vdW-DF-cx predicts that Au substituting for Ta (site 1 of 2) in 6R-TaSe2 (R3m) (1 in 8) (remark: doubtful: it includes the strain energy of another functional's geometry) has a substitution energy of 3.2 eV. r2SCAN predicts that monoclinic Al₂B₄As₃PSb₂ (#8) has a hole mass (harmonic mean over directions) of 0.251 m_e, a shear modulus (Hill average) of 74.85 GPa, a Young's modulus (Hill average) of 179.5 GPa, an energy of mixing from AlB2P2Sb and AlB2As2Sb in the P3m1 structure of -22.15 meV/atom, a Poisson's ratio (Hill average) of 0.199 and a Vickers hardness (empirical estimate) of 11.30 GPa. r2SCAN predicts that the (001) surface of NiBi2O6 (P42/mnm) (4.9 Å film) has a density of states within about 0.2 eV of the Fermi level of 0.579 states/eV per atom, a spin polarisation near the Fermi level of -99.87 % and a largest spin moment on one atom of 0.485 μB. HSE06 gives orthorhombic CaLa₂Zn (#71) a density of states within about 0.4 eV of the Fermi level of 0.764 states/eV per atom. r2SCAN gives monoclinic Li₂BrI(010) (#8) (8.6 Å film) an ionization potential of 6.9 eV. r2SCAN+D3(BJ)-ATM+SOC gives a neutral Ir-on-Mo antisite defect (next to 4 Ir and 10 Mo) in orthorhombic Mo₁₂Ir₂PtAl (#25) (32-atom cell, from the pure elements) (remark: doubtful: it includes the strain energy of another functional's geometry) a formation energy of -0.3 eV. r2SCAN+D3(BJ) predicts that Br substituting for S (site 2 of 4) in Nb2MoVS8 (P-6m2) (1 in 24) has a density of states within about 0.4 eV of the Fermi level of 0.397 states/eV per atom, a spin polarisation near the Fermi level of -26.53 %, a net spin moment of the cell of 6.883 μB and a largest spin moment on one atom of 1.013 μB. PET-OMat-S (machine-learned potential) predicts that tetragonal TiNb₂Cu₁₂ (#87) has an elastic constant C44 of 41.82 GPa, a highest zone-centre vibration of the computed cell of 256.6 cm⁻¹, an energy of mixing from NbCu4 and TiCu4 in the I4/m structure of 1.659 meV/atom, a Poisson's ratio (Hill average) of 0.411, a longitudinal speed of sound in a polycrystal of 4.605 km/s and a transverse speed of sound in a polycrystal of 1.786 km/s. HSE06 gives a neutral Rh-on-Ru antisite defect in tetragonal RuRh₂Al₃ (#123) (24-atom cell) a density of states within about 0.4 eV of the Fermi level of 0.154 states/eV per atom. PBEsol predicts that a neutral Al-on-P antisite defect (site 1 of 4) in rhombohedral CdAl₄P₄Se (#160) (40-atom cell) has a calculated gap between filled and empty levels of 0.000 eV. r2SCAN+rVV10 gives Rh on the Sn site in 4H-SnS₂ (#186) (1 in 8) a lattice constant a of 3.660 Å, a lattice constant c of 11.40 Å, a mean distance from the doped site to its 6 nearest neighbours of 2.389 Å and a change in volume per atom of -4.571 %. PET-OMat-S (machine-learned potential) predicts that the (101) surface of Ta4RhCo (P4/mcc) (3.9 Å film) has a surface energy of 2.5 J/m2. PET-OMat-S (machine-learned potential) gives rhombohedral NaLi₂Rh₃S₆ (#148) a shear modulus (Hill average) of 33.12 GPa, a Young's modulus (Hill average) of 85.44 GPa, a highest zone-centre vibration of the computed cell of 345.7 cm⁻¹, an energy of mixing from LiRhS2 and NaRhS2 in the P-3m1 structure of 16.50 meV/atom, a Poisson's ratio (Hill average) of 0.290 and a longitudinal speed of sound in a polycrystal of 5.024 km/s. HSE06+D3(BJ) predicts that a 2D sheet of monoclinic PbCdBr₂I₂ (#12) (2 layers) has an ionization potential of 7.0 eV. PET-OMat-S (machine-learned potential) predicts that rhombohedral Cd₈SeTe₇ (#160) has a shear modulus (Hill average) of 13.09 GPa, a Young's modulus (Hill average) of 34.97 GPa, an elastic constant C11 of 56.51 GPa, an elastic constant C12 of 26.57 GPa, an elastic constant C13 of 23.02 GPa and an elastic constant C33 of 60.68 GPa. r2SCAN gives trigonal Ag₂Ti₂HfS₆ (#162) a density of states within about 0.4 eV of the Fermi level of 0.568 states/eV per atom. PBEsol predicts that Pb substituting for Bi in a sheet of Bi2Sb2S3Te3 (1 in 4) (remark: doubtful) has a substitution energy of 0.2 eV. r2SCAN gives monoclinic Ba₂Ti₃Se₈(110) (#12) (19.8 Å film) an electron affinity of 3.8 eV. PBEsol gives SrPdSi (P213) a density of states within about 0.4 eV of the Fermi level of 0.310 states/eV per atom. AM05 predicts that tetragonal TiPtAu(101) (#129) (9.3 Å film) has a work function of 4.7 eV. PBEsol gives Ir on the Ru site in orthorhombic Ru₂NiAg (#65) (1 in 18) a substitution energy of -0.2 eV. PBEsol gives triclinic Ta₂Mo₉ (#2) (remark: doubtful: it relaxed to a cell whose proportions differ from the given one's by over 8%) a formation energy of -0.1 eV/atom. PBEsol predicts that orthorhombic Ta₆Cr₅Mn(001) (#71) (6.5 Å film) has a work function of 4.8 eV. PET-OMat-S (machine-learned potential) predicts that orthorhombic Co₂PtNi₃(010) (#38) (3.9 Å film) (remark: doubtful: the cell's symmetry or starting geometry may have kept it from a lower structure) has a surface energy of 2.3 J/m2. PBEsol predicts that La2WN4 (Fddd) has an electron effective mass of 0.41 m_e. HSE06 gives tetragonal Mg₃TaPd₄(110) (#123) (6.2 Å film) a work function of 4.1 eV. PET-OMAD-S+D3(BJ) (machine-learned potential) predicts that cubic Cs₂GeBr₆ (#225) has a lowest optical phonon at the zone centre (negative if imaginary) of 50.08 cm⁻¹. HSE12s+SOC gives tetragonal YNi₂Cu₄(101) (#139) (11.3 Å film) a calculated band gap of 0.0 eV. HSE06 predicts that a neutral Cu interstitial defect in monoclinic InGaN₂ (#9) (32-atom cell, from the pure elements) (remark: doubtful: it includes the strain energy of another functional's geometry) has a formation energy of 4.2 eV. r2SCAN gives a neutral native Cl interstitial in monoclinic VH₄O₂Cl₂ (#12) (45-atom cell) (remark: not the ground state) a largest shift of a host atom of 2.129 Å. HSE06 gives TiMo3 (Fm-3m) a density of states within about 0.2 eV of the Fermi level of 0.689 states/eV per atom and a mean Fermi velocity of 6.400 10⁵ m/s. PBEsol predicts that monoclinic Sc₂HfTiIr₃ (#8) has a volume of 18 Å³/atom.